Simulation summary

Formula; Functional; Shortest Ru-Al distance (adsorbate Ru, surface Al) [Å]; Shortest bond between an Ru atom of the adsorbate and an Ru atom of the surface [Å]; Shortest C-Ru distance (adsorbate C, surface Ru) [Å]; Shortest C-Al distance (adsorbate C, surface Al) [Å]; Shortest O-Ru distance (adsorbate O, surface Ru) [Å]; d_max(Ru-C) within the adsorbate [Å]
Ru(CO)3 adsorbed on RuAl(110) exposing both Al and Ru atoms; rev-vdW-DF2; 2.46; 2.72; 1.99; 2.29; 2.27; 2.43